DFT results

With HSE06 on r2SCAN geometries, we obtain for an O atom (neighbours Ga at 1.82 Å (which has 4 O), In at 2.14 Å (4 O), In at 2.19 Å (6 O); 2.94 Å from the defect) at an O vacancy holding two H (charge 0; as two H on metals; the missing O was bonded to 2 In and 2 Zn; nearest metals In at 2.0 Å, Zn at 2.2 Å, In at 2.3 Å, Zn at 2.5 Å and Zn at 3.5 Å) in underdense amorphous InGaZnO4 of density 5.53 g/cm³ (remark: such values missed their lab check; a learned potential made the glass) a NQCC C_Q for ¹⁷O of 5.96 MHz and a quadrupolar asymmetry parameter ηQ of 0.41.